{"formula": "gaseous SiCl2(NCO)", "case": "name: dichloro(isocyanato)silicon", "xc": "binary-encounter-Bethe (BEB) theory on G0W0 levels//ωB97X-D3(BJ)", "remark": "not checked against measurements", "total electron-impact ionization cross section at 70 eV [Å²]": 13.8, "total electron-impact ionization cross section at 100 eV [Å²]": 13.5, "total electron-impact ionization cross section at 200 eV [Å²]": 10.7, "total electron-impact ionization cross section at 500 eV [Å²]": 6.30, "total electron-impact ionization cross section at 1000 eV [Å²]": 3.82}
{"formula": "gaseous Et2S", "case": "name: diethyl sulfide", "xc": "binary-encounter-Bethe (BEB) theory on G0W0 levels//ωB97X-D3(BJ)", "remark": "not checked against measurements", "total electron-impact ionization cross section at 70 eV [Å²]": 16.2, "total electron-impact ionization cross section at 100 eV [Å²]": 15.5, "total electron-impact ionization cross section at 200 eV [Å²]": 12.0, "total electron-impact ionization cross section at 500 eV [Å²]": 6.87, "total electron-impact ionization cross section at 1000 eV [Å²]": 4.13}
{"formula": "gaseous GaCl2(NMe2)", "case": "name: dichloro(dimethylamido)gallium", "xc": "binary-encounter-Bethe (BEB) theory on G0W0 levels//ωB97X-D3(BJ)", "remark": "not checked against measurements", "total electron-impact ionization cross section at 70 eV [Å²]": 17.4, "total electron-impact ionization cross section at 100 eV [Å²]": 17.0, "total electron-impact ionization cross section at 200 eV [Å²]": 13.6, "total electron-impact ionization cross section at 500 eV [Å²]": 8.22, "total electron-impact ionization cross section at 1000 eV [Å²]": 5.08}
{"formula": "gaseous PhOMe", "case": "name: anisole", "xc": "binary-encounter-Bethe (BEB) theory on G0W0 levels//ωB97X-D3(BJ)", "remark": "not checked against measurements", "total electron-impact ionization cross section at 70 eV [Å²]": 18.6, "total electron-impact ionization cross section at 100 eV [Å²]": 18.1, "total electron-impact ionization cross section at 200 eV [Å²]": 14.5, "total electron-impact ionization cross section at 500 eV [Å²]": 8.54, "total electron-impact ionization cross section at 1000 eV [Å²]": 5.19}
{"formula": "gaseous PtBr2(CO)2", "case": "name: dibromodicarbonylplatinum", "xc": "binary-encounter-Bethe (BEB) theory on G0W0 levels//ωB97X-D3(BJ)", "remark": "not checked against measurements", "total electron-impact ionization cross section at 70 eV [Å²]": 20.3, "total electron-impact ionization cross section at 100 eV [Å²]": 19.7, "total electron-impact ionization cross section at 200 eV [Å²]": 15.7, "total electron-impact ionization cross section at 500 eV [Å²]": 9.30, "total electron-impact ionization cross section at 1000 eV [Å²]": 5.66}
{"formula": "gaseous Nb(O)Et3", "case": "name: triethyloxoniobium", "xc": "binary-encounter-Bethe (BEB) theory on G0W0 levels//ωB97X-D3(BJ)", "remark": "not checked against measurements", "total electron-impact ionization cross section at 70 eV [Å²]": 25.4, "total electron-impact ionization cross section at 100 eV [Å²]": 24.7, "total electron-impact ionization cross section at 200 eV [Å²]": 19.5, "total electron-impact ionization cross section at 500 eV [Å²]": 11.4, "total electron-impact ionization cross section at 1000 eV [Å²]": 6.92}
{"formula": "gaseous SiH2(OMe)", "case": "name: dihydrido(methoxo)silicon", "xc": "binary-encounter-Bethe (BEB) theory on G0W0 levels//ωB97X-D3(BJ)", "remark": "not checked against measurements", "total electron-impact ionization cross section at 70 eV [Å²]": 8.82, "total electron-impact ionization cross section at 100 eV [Å²]": 8.54, "total electron-impact ionization cross section at 200 eV [Å²]": 6.73, "total electron-impact ionization cross section at 500 eV [Å²]": 3.93, "total electron-impact ionization cross section at 1000 eV [Å²]": 2.37}
{"formula": "gaseous NiBr", "case": "name: nickel monobromide", "xc": "binary-encounter-Bethe (BEB) theory on G0W0 levels//ωB97X-D3(BJ)", "remark": "not checked against measurements", "total electron-impact ionization cross section at 70 eV [Å²]": 7.66, "total electron-impact ionization cross section at 100 eV [Å²]": 7.79, "total electron-impact ionization cross section at 200 eV [Å²]": 6.87, "total electron-impact ionization cross section at 500 eV [Å²]": 4.54, "total electron-impact ionization cross section at 1000 eV [Å²]": 2.91}
{"formula": "gaseous PMe2(NHtBu)", "case": "name: (tert-butylamino)dimethylphosphine", "xc": "binary-encounter-Bethe (BEB) theory on G0W0 levels//ωB97X-D3(BJ)", "remark": "not checked against measurements", "total electron-impact ionization cross section at 70 eV [Å²]": 24.9, "total electron-impact ionization cross section at 100 eV [Å²]": 23.9, "total electron-impact ionization cross section at 200 eV [Å²]": 18.6, "total electron-impact ionization cross section at 500 eV [Å²]": 10.7, "total electron-impact ionization cross section at 1000 eV [Å²]": 6.47}
{"formula": "gaseous Co(SiH3)(CO)3", "case": "name: tricarbonyl(silyl)cobalt", "xc": "binary-encounter-Bethe (BEB) theory on G0W0 levels//ωB97X-D3(BJ)", "remark": "not checked against measurements", "total electron-impact ionization cross section at 70 eV [Å²]": 16.6, "total electron-impact ionization cross section at 100 eV [Å²]": 16.9, "total electron-impact ionization cross section at 200 eV [Å²]": 14.7, "total electron-impact ionization cross section at 500 eV [Å²]": 9.39, "total electron-impact ionization cross section at 1000 eV [Å²]": 5.90}
{"formula": "gaseous SiF(OMe)2", "case": "name: fluorodimethoxosilicon", "xc": "binary-encounter-Bethe (BEB) theory on G0W0 levels//ωB97X-D3(BJ)", "remark": "not checked against measurements", "total electron-impact ionization cross section at 70 eV [Å²]": 12.9, "total electron-impact ionization cross section at 100 eV [Å²]": 13.0, "total electron-impact ionization cross section at 200 eV [Å²]": 10.8, "total electron-impact ionization cross section at 500 eV [Å²]": 6.62, "total electron-impact ionization cross section at 1000 eV [Å²]": 4.08}